Calculated properties

At the rev-vdW-DF2 level, ZrI2 in Pmn21 shows an energy of a P21/m polymorph relative to this structure of 0.000 eV atom⁻¹.